Calculations on Re3ON (space group P-3m1) with r²SCAN yield a density of 16.50 g/cm3, a decomposition energy (negative if stable) of 55 meV per atom, a crystal binding energy relative to isolated atoms of 6.56 eV/atom and a D(EF) of 0.31 per eV per atom. With r²SCAN, we obtain for Mg6PdTe35O78 (space group P1) a magnetization M of 0.0 μ_B/atom.